We ran DFT-HSE06 on Ag2SiP2 (I-42d) and found that its calculated E_gap is 0.70 eV.